Compound	Symmetry	Case	Method	(0/-1) defect level above the top of the valence band [eV]	(0/-1) defect level below the bottom of the conduction band [eV]
YBS3O12	C2/c	Zr on Y's site	HSE06 hybrid DFT	6.87	0.69